(2 3 1) fault in CsCl-type NiAl whose displacement vector moved from the antiphase value 1/2[1 -1 1] to roughly [0.35 -0.38 0.46]
functional: DFT (PBEsol)
remark: not checked against measurements; it slid to another displacement vector as it relaxed
interfacial energy of the antiphase boundary: 0.746 J/m²

CH3CH(CH3)OH* → CH3CH(CH2)OH* + H* on Ir(111) precovered with 11.6 F/nm², 1.03 nm² surface supercell
functional: r²SCAN+rVV10//rev-vdW-DF2
remark: the same calculation in rev-vdW-DF2 missed its lab check on clean surfaces' barriers
forward activation barrier from the adsorbed reactant: 0.45 eV
transition-state destabilisation relative to the clean surface, both energies referenced to the gas (positive = less stable): -1.76 eV

m-ZrO2 (010) slab in vacuum (P21/c, 6 cation layers), clean film held at -1.5% biaxial lattice strain
functional: r²SCAN+rVV10
remark: not checked against measurements
mean Bader charge of the cations in cation layer 1, counted inward from the surface and averaged over the two faces: 2.62 e
mean Bader charge of the cations in cation layer 2, counted inward from the surface and averaged over the two faces: 2.66 e
mean Bader charge of the cations in cation layer 3, counted inward from the surface and averaged over the two faces: 2.66 e

Co(iPr-amd)2 adsorbed on Co/Si-terminated CoSi2(110), iPr-amd: N,N'-diisopropylacetamidinate
functional: optB88-vdW//rev-vdW-DF2
remark: the same calculation in rev-vdW-DF2 missed its lab check
energy of adsorption (negative = exothermic): -2.88 eV
formation energy referenced to solid Co and gas-phase CH4, NH3 and H2: 12.01 eV

amorphous Ga-Zn oxide (Ga:Zn = 2:1), Ga atom (with a share of the trapped electrons; neighbours O at 1.87, 1.87 and 1.98 Å; nearest metal Ga at 2.60 Å; 1.51 Å from the defect) at an O vacancy (charge 0; the missing O was bonded to 2 Ga and 1 Zn; nearest metals Ga at 1.5 Å, Ga at 1.7 Å, Zn at 2.2 Å, Ga at 3.2 Å and Ga at 3.3 Å)
functional: DFT (r2SCAN)
remark: a learned potential made the glass
increase in s-electron count within the atomic sphere relative to the same atom without the defect: 0.08

the gas-phase dissociation AsH2(OtBu)⁺ → AsH(OtBu)⁺ + H
functional: ωB97M-V//ωB97X-D3(BJ)
remark: not checked against measurements; the ion is at best metastable
fragmentation energy at 0 K: 1.67 eV

AlMe2Cl adsorbed on amorphous Si3N4 with 4.3 F and 4.3 NH per nm², coverage 0.86 per nm², intact
functional: RPA@PBEsol//r²SCAN+rVV10
remark: not checked against measurements; one small patch, and a learned potential made the glass; counts from the monomer, though the vapour can be largely dimers; the surface is metastable, as it has a lower form
adsorption energy, defined as E(adsorbate/surface) − E(surface) − E(free adsorbate): -1.12 eV

Ti at the Σ3 (112)[1-10] symmetric tilt grain boundary in fcc Cu, one solute atom per 0.63 nm²
functional: RPBE
remark: only its sign in r2SCAN was checked against measurements
change in ideal work of separation per segregant atom, Rice-Wang thermodynamic model, segregant at its most favourable site on either fracture surface (negative if embrittling): 0.05 eV

YMgTl (P-62m), r2SCAN structure
functional: LAK
a-axis ρ₀λ figure of merit in the constant-mean-free-path approximation: 170 ×10⁻¹⁶ Ω m²
resistivity–mean free path product for transport along c, constant-λ approximation: 58.8 ×10⁻¹⁶ Ω m²
ρλ product (constant mean free path, from the direction-averaged conductivity): 104 ×10⁻¹⁶ Ω m²

interstitial molecular O2 in amorphous In2O3, at a site next to a void, relaxing in charge state 0 to triplet O2 with one O–In bond of 2.50 Å and the other O not bonded to any metal
functional: DD-PBE0
remark: a learned potential made the glass; not checked against measurements, and a related check on crystals missed; one site in one model; includes a lasting rearrangement of the glass
(0/2-) CTL below the CBM: 0.88 eV
(1-/2-) CTL below the CBM: 0.42 eV

anatase TiO2(101) without adsorbates, ligand transfer O* + Hacac → O-H* + acac*, which hands acac to a top Ti atom (originally bonded to 5 O), surface unit cell of 1.55 nm²
functional: HSE06-D3(BJ)//r²SCAN+rVV10
remark: not checked against measurements; a lower path may exist
reaction barrier with respect to the adsorbed reactant: 0.50 eV
E_TS relative to the separated reactants: -0.84 eV
backward reaction barrier: 0.65 eV
E_a,overall (largest rise from any state to a later one): 0.50 eV

BAs (F-43m, cubic), substitutional In solute on the B site at a coherent (111) twin boundary, rotational twin, charge state 0
functional: r²SCAN (VASP)
remark: not checked against measurements
segregation energy at the site closest to the fault plane (negative = bound): -0.156 eV
change in the fault energy per 1% of sites (of the B sites, estimated for a dilute random solution): -0.4 mJ/m²

amorphous Ga-Zn mixed oxide with a molar Ga-to-Zn ratio of 1:1, Ga atom (neighbours O at 1.83 and 1.89 Å; H at 1.56 Å; nearest metal Zn at 2.54 Å; 1.56 Å from the defect) with the most spin in its sphere at an O vacancy holding one H (charge 0; as H on metal; the missing O was bonded to 1 Ga and 2 Zn; nearest metals Ga at 1.6 Å, Zn at 1.7 Å, Zn at 2.3 Å, Ga at 3.2 Å and Ga at 3.4 Å)
functional: LAK on r²SCAN geometries
remark: not checked against measurements; a learned potential made the glass; the isotropic part lacks core polarization; this form is never the stable one in HSE06
⁶⁹Ga isotropic hyperfine coupling constant: 687 MHz
smallest-magnitude principal value of the ⁶⁹Ga hyperfine tensor: 604 MHz
intermediate-magnitude principal value of the ⁶⁹Ga hyperfine tensor: 609 MHz
principal value of A(⁶⁹Ga) with the largest magnitude: 847 MHz

first intermediate in the aqueous cleavage of the Si-H bond of SiH(SiH3)2-H (a cluster model of silicon) by OH⁻ with N(CH3)4⁺, 3 further explicit waters, etchant at 1 mol/L, its parts already together, associative path; at this point: adduct
functional: B3LYP-D4/C-PCM
Si–H distance to the leaving group: 1.497 angstrom
d(Si–O) of the new bond: 1.859 angstrom
angle θ between the newly formed bond and the bond to the leaving group (LG): 92 deg

first transition state in the aqueous cleavage of the Ge-Ge bond of GeH(GeH3)(SiH3)-GeH3 (a cluster model of SiGe) by water, 3 further explicit waters, in pure water, direct path with no adduct; at this point: 2 Ge-O bonds form and Ge-Ge breaks
functional: ωB97M-V/SMD//B3LYP-D4
WBI of the Ge–Ge bond to the leaving group: 0.04
partial charge on the central Ge from IAO population analysis: 0.46 e
leaving Ge atom charge (IAO): -0.39 e

interstitial potassium impurity in amorphous hydrogenated carbon (a-C:H, 36% H), q = +1 e, Fermi level in mid-gap, arithmetic mean over the global-minimum sites of the cells
functional: DFT (r2SCAN)
remark: not checked against measurements; the glass is a bond-switching model; the glass settled further in some cells
E_sol (ref. bulk K): -0.40 eV
solution energy referenced to the isolated K atom: -1.25 eV

otherwise H-saturated Si(110), reaction GeH3* + H* → GeH2* + H2(g) (elimination from an adsorbed fragment; the group's H leaves with the other site's H) at two bonded surface atoms (Ge-GeH3 and Ge-H), surface cell area 1.25 nm²
functional: rev-vdW-DF2//r²SCAN+rVV10
remark: not checked against measurements; the path's product lies well above the lowest
energy change of reaction, final state = separated products: 1.45 eV
reaction energy to the adsorbed products, before desorption: 1.39 eV
energy needed to release the adsorbed product into the gas phase: 0.06 eV

the fifth transition state in the aqueous oxidation of the In-P bond of In(OH)2(H2O)-PH2 (a cluster model of InP) by H2O2, 3 further explicit waters, etchant at 1 mol/L, multistep oxidation; at this point: 2 H transfers
functional: ωB97M-V/SMD//B3LYP-D4
Wiberg bond order between the central In and the leaving P: 0.56
partial charge on the central In from IAO population analysis: 1.41 e
leaving P atom charge (IAO): 0.78 e

Al0.75Sc0.25N (wurtzite), Si content 18.8% of cation sites, compensating cation vacancies 6.25% of cation sites, zero stress, one Al24Sc12Si9N48 special quasirandom structure (SQS)
functional: DFT (r2SCAN)
c-axis longitudinal speed of sound under open-circuit conditions: 8.75 km/s

gas-phase dissociation SiMe(NH2)3 → SiMe(NH2)2 + NH2
functional: ωB97M-V//ωB97X-D3(BJ)
remark: not checked against measurements
bond cleavage energy at 0 K: 4.84 eV

bare Co(0001), reaction [C6H5N]H* + CoCp2 → [C6H5N]Co(C5H5)* + CpH (CoCp2 = bis(cyclopentadienyl)cobalt) at a full inhibitor layer of aniline (bound by aniline → C6H6N* + ½ H2; 2.0 per nm²), 1.47 nm² cell
functional: rev-vdW-DF2//r²SCAN+rVV10
remark: not checked against measurements; a spectator ligand has slipped on or left its metal
apparent activation energy relative to the separated reactants: 0.82 eV
E(adsorbed products) − E(separated reactants): 0.67 eV

perovskite GdScO3, (001) film at -2% biaxial strain, space group P21/m
functional: HSE06 on r²SCAN+rVV10 geometries
remark: not checked against measurements; 4f levels left out
theoretical E_g: 6.23 eV

non-crystalline InGaZnO4, Ga atom (neighbours O at 1.92, 1.95, 1.98, 2.00 and 2.03 Å; H at 1.83 Å; nearest metal Zn at 2.85 Å; 1.83 Å from the defect) at interstitial H (charge -1; as H on metal; nearest metals Ga at 1.8 Å, In at 1.9 Å, Ga at 2.7 Å, Zn at 3.0 Å and In at 3.1 Å)
functional: LAK on r²SCAN geometries
remark: such values missed their lab check; a learned potential made the glass; usually not the lowest form at this charge
gallium-71 quadrupolar coupling C_Q: 9.8 MHz
asymmetry parameter of the nuclear quadrupole interaction: 0.36

reactant complex for HF + cyclo[NHSiH2NHSiH2] → NH2SiH2NHSiH2F in the gas phase, singlet; second reactant: a molecular model of a silazane ring of two Si; surface modeled: silicon nitride
functional: ωB97M-V//ωB97X-D3(BJ)
remark: not checked against measurements; a structure keeps a stray imaginary mode
H_rel (298 K, separated reactants as zero): -31.5 kJ/mol